Calculated properties

Within transition-state theory on RPBE with r2SCAN+rVV10's prefactor, a single Al adatom at an A-type step on Al(111) with Cu in every other edge site (remark: the same calculation in r2SCAN+rVV10 missed its lab check on barriers; the added element's arrangement is assumed; the prefactor is assumed, and may be tenfold off; only a scale, as the barrier is under 3 kT) is found to have a rate per path of descending the step by a hop (25 °C) of 2.9e+12 s⁻¹, a rate per path of descending the step by a hop (100 °C) of 3e+12 s⁻¹, a rate per path of descending the step by a hop (250 °C) of 3.1e+12 s⁻¹ and a rate per path of descending the step by a hop (400 °C) of 3.1e+12 s⁻¹.
a lone Zr adatom at a square-microfaceted A step on Pd(111) was studied in transition-state theory on r2SCAN+rVV10 with PBEsol's prefactor (remark: this method missed its lab check on barriers; the adatom is metastable, as it's lower once it enters or rearranges the surface; the program warned about an electronic state; the slab's magnetism may be an artefact), where its rate per path of descending the step by a hop (25 °C) equals 5.9e-12 s⁻¹, its rate per path of descending the step by a hop (100 °C) equals 3.3e-07 s⁻¹, its rate per path of descending the step by a hop (250 °C) equals 0.084 s⁻¹ and its rate per path of descending the step by a hop (400 °C) equals 83 s⁻¹.
a lone Mn adatom at a square-microfaceted A step on Pt(111) was studied in transition-state theory on RPBE with PBEsol's prefactor (remark: the same calculation in r2SCAN+rVV10 missed its lab check on barriers), where its rate per path of descending the step by a hop (25 °C) equals 4.9e+06 s⁻¹, its rate per path of descending the step by a hop (100 °C) equals 6.9e+07 s⁻¹, its rate per path of descending the step by a hop (250 °C) equals 1.4e+09 s⁻¹ and its rate per path of descending the step by a hop (400 °C) equals 7.5e+09 s⁻¹.
Within transition-state theory on r2SCAN+rVV10, isolated Mg(ads) at step B (triangular microfacet) of Zn(0001) (remark: this method missed its lab check on barriers) is found to have a rate per path of descending the step by a hop (25 °C) of 9.2e+10 s⁻¹.
Within transition-state theory on RPBE with r2SCAN+rVV10's prefactor, a lone W adatom at a square-microfaceted A step on Os(0001) (remark: the same calculation in r2SCAN+rVV10 missed its lab check on barriers) is found to have a rate per path of descending the step by a hop (25 °C) of 7.4e-09 s⁻¹, a rate per path of descending the step by a hop (100 °C) of 0.00010 s⁻¹, a rate per path of descending the step by a hop (250 °C) of 5.7 s⁻¹ and a rate per path of descending the step by a hop (400 °C) of 2400 s⁻¹.
Within transition-state theory on PBEsol with r2SCAN+rVV10's prefactor, isolated Cu(ads) at step B (triangular microfacet) of Ag(111) (remark: the same calculation in r2SCAN+rVV10 missed its lab check on barriers) is found to have a rate per path of descending the step by a hop (25 °C) of 68000 s⁻¹, a rate per path of descending the step by a hop (100 °C) of 2.2e+06 s⁻¹, a rate per path of descending the step by a hop (250 °C) of 1.2e+08 s⁻¹ and a rate per path of descending the step by a hop (400 °C) of 1e+09 s⁻¹.